DFT results

HSE06 hybrid DFT run on Cd3ZnTeSe3 (R3m, No. 160) finished: calculated band gap = 1.4 eV